Computed values

Ca4AlSn8 (space group Pmm2, #25) / r²SCAN / Fermi-level density of states g(EF) in the presence of SOC: 0.52 per eV per atom
SrLa4Pt4 (space group I4/m, #87) / r²SCAN / Fermi-level density of states g(EF) in the presence of SOC: 0.63 per eV per atom
Hf3Cu4Zn2 (space group C2/m, #12) / r²SCAN / Fermi-level density of states g(EF) in the presence of SOC: 0.64 per eV per atom / atomization energy per atom with SOC: 4.24 eV per atom
Fe5IrAl6 (space group Cmmm, #65) / r²SCAN / Fermi-level density of states g(EF) in the presence of SOC: 0.27 per eV per atom / atomization energy per atom with SOC: 4.60 eV per atom